| Formula | Symmetry | Theory | Result |
|---|---|---|---|
| V3O10As | No. 115 | r2SCAN+rVV10 | mh (∥ ab) 1.6 m₀; effective mass of holes in the c direction 3.7 m₀ |
| La5KS8 | No. 82 | r2SCAN | mh (∥ ab) 0.98 m₀; effective mass of holes in the c direction 12 m₀ |
| Sm2PrTl3Se6 | No. 12 | r2SCAN+rVV10 | out-of-plane hole effective mass (⊥ ab) 0.18 m₀; hole effective mass along the a axis 0.39 m₀; effective mass of holes in the b direction 0.39 m₀ |
| AmBiO2Cl2 | No. 99 | r2SCAN | mh (∥ ab) 6.9 m₀; effective mass of holes in the c direction 26 m₀ |